{"compound": "Zr2ONCl2", "space_group": "R3m", "method": "rev-vdW-DF2", "density [g/cc]": 4.50, "DOS at the Fermi level [per eV per atom]": 0.38}
{"compound": "I₆MgPd", "space_group": "P312", "method": "optB86b-vdW", "density [g/cc]": 5.18, "signed distance to the hull of all other phases (positive above) [meV per atom]": 37}
{"compound": "LaRhSi", "space_group": "P2₁3", "method": "PBEsol", "electron-phonon resistivity at 300 K [uOhm cm]": 87.4}
{"compound": "Hg₂O₁₀S₃", "space_group": "P2/c", "method": "r2SCAN", "magnetization M [μB/atom]": 0.00}